First-principles data

At the RPBE//rev-vdW-DF2 level, the reaction hfac* + CH3OH* → Hhfac* + CH3O* on Ir(111) (Hhfac: hexafluoroacetylacetone (enol), hfac: hexafluoroacetylacetonate) (remark: a lower minimum lies just before the saddle; the top lies below the separated reactants or products) shows a transition-state energy relative to the separately adsorbed reactants of 0.21 eV.

At the RPBE//rev-vdW-DF2 level, Ru(OH)* + H* → Ru* + H2O* on Ru(10-15) (remark: the saddle is only one stage's, and another may be higher; DFT didn't follow the whole path) shows a transition-state energy relative to the separately adsorbed reactants of 1.22 eV.

At the rev-vdW-DF2 level, the surface step CCHCHC(CH)CHC* + O* → CCHCHC(C)CHC* + OH* on the (111) face of rhodium (remark: this method missed its lab check) shows a transition-state energy relative to the separately adsorbed reactants of 1.45 eV.

According to RPBE//rev-vdW-DF2, the surface step HCOOH* + O* → HCOO* + OH* on the (110) face of molybdenum has a transition-state energy relative to the separately adsorbed reactants of 0.33 eV.

At the RPBE//rev-vdW-DF2 level, the reaction TiBr4* + Si* → TiBr3* + SiBr* on Si-terminated TiSi(210) (axes b < c < a) shows a transition-state energy relative to the separately adsorbed reactants of 0.41 eV.